Calculated properties

With DFT-LDA, we obtain for a parallel bilayer of H-WTe2 on ZrS2 in AbC CaC stacking (stacking listed bottom to top, anions in uppercase, layers strained to a common in-plane lattice constant) (remark: not checked against measurements; rough, as the gap is nearly or fully closed) an energy relative to AbC AbA stacking of 98.79 meV per unit cell, a vertical separation between the closest atomic planes of neighboring layers of 3.662 angstrom and an electrostatic potential jump from the vacuum below to the vacuum above of 645.7 mV.